At the r2SCAN with independent particles and r2SCANh's gap, where absorption reaches 1 per μm level, stannite-type Cu2ZnGeS4 (gap: own, wavelength: 589, thickness: 500) shows an absorption onset (α = 1 μm⁻¹) of 1.58 eV. According to r2SCAN with independent particles and HSE06's gap, where absorption reaches 1 per μm, NaCa3RuO6 (R-3c) (gap: HSE06, wavelength: 193, thickness: 500) (remark: by direct transitions alone, 0.03 eV above the indirect gap) has an absorption onset (α = 1 μm⁻¹) of 2.86 eV. According to r2SCAN with independent particles and HSE06's gap, where absorption reaches 1 per μm, Gd3InO6 (Ia-3) (gap: HSE06, wavelength: 589, thickness: 500) (remark: by direct transitions alone, 0.11 eV above the indirect gap) has an absorption onset (α = 1 μm⁻¹) of 3.76 eV. At the r2SCAN with independent particles and HSE06's gap, where absorption reaches 1 per μm level, o-Zr3N4 shows an absorption onset (α = 1 μm⁻¹) of 2.21 eV. According to r2SCAN with independent particles and HSE06's gap, where absorption reaches 1 per μm, SrSn3O2F10 (C2/m) (remark: 0.60 eV above the gap) has an absorption onset (α = 1 μm⁻¹) of 6.02 eV. At the r2SCAN+U with independent particles and r2SCAN+U's gap, where absorption reaches 1 per μm level, AgCu6VMo5O24 (P1) shows an absorption onset (α = 1 μm⁻¹) of 0.96 eV. At the r2SCAN+U with independent particles and HSE06's gap, where absorption reaches 1 per μm level, Ba3Ru2O9 (C2/c) (gap: HSE06, wavelength: 589, thickness: 30) (remark: by direct transitions alone, 0.05 eV above the indirect gap) shows an absorption onset (α = 1 μm⁻¹) of 1.63 eV. According to r2SCAN+rVV10 with independent particles and HSE06's gap, where absorption reaches 1 per μm, ordered Ga0.5Al0.5N (Pna21) has an absorption onset (α = 1 μm⁻¹) of 4.48 eV. At the r2SCAN+U with independent particles and HSE06's gap, where absorption reaches 1 per μm level, stoiberite (Cu5V2O10) (gap: HSE06, wavelength: 589, thickness: 30) (remark: by direct transitions alone, 0.13 eV above the indirect gap) shows an absorption onset (α = 1 μm⁻¹) of 3.06 eV. According to r2SCAN+U with independent particles and r2SCAN+U's gap, where absorption reaches 1 per μm, starovaite (KCu5V3O13) (remark: by direct transitions alone, 0.17 eV above the indirect gap) has an absorption onset (α = 1 μm⁻¹) of 1.98 eV. According to an independent-particle absorption spectrum (r2SCAN, shifted to HSE06's gap), ordered CdTe0.875S0.125 (F-43m) has an absorption onset (α = 1 μm⁻¹) of 1.33 eV, a zero-frequency birefringence at the independent-particle level of 0.000, a spread in the absorption edge across light polarizations of 0.00 eV, a static refractive index in the independent-particle approximation of 2.64, an independent-particle electronic dielectric constant of 6.98 and a theoretical maximum solar cell efficiency for a film 100 nm thick of 16.4 %. At the an independent-particle absorption spectrum (r2SCAN, shifted to HSE06's gap) level, Y3In2Ga3O12 (Ia-3d) (remark: 0.38 eV above the gap) shows an absorption onset (α = 1 μm⁻¹) of 4.94 eV.